compound, space group, system, method, Drude plasma energy ħω_p [eV]
Cu3Se2, P-421m, -, "r2SCAN+rVV10, from the optical spectrum", 2.24
MgPd4Al2Si, "P4/mmm, no. 123", -, "r2SCAN, from the optical spectrum", 7.49
YCu5Al7, "Imm2, no. 44", -, "r2SCAN, from the optical spectrum", 4.72
Nb2AlC MAX phase, P63/mmc, -, "r2SCAN, from the optical spectrum", 4.72
LuRh2B2, "I4/mmm, no. 139", "wavelength: 633, thickness: 10", "PBEsol, from the optical spectrum", 5.73
Ba3Pt2Sb2, R-3m, -, "r2SCAN+rVV10, from the optical spectrum", 2.78
YNiSi2, "Cmcm, no. 63", "wavelength: 633, thickness: 10", "PBEsol, from the optical spectrum", 4.77
ZrVSb, "I4/mmm, no. 139", -, "r2SCAN, from the optical spectrum", 2.55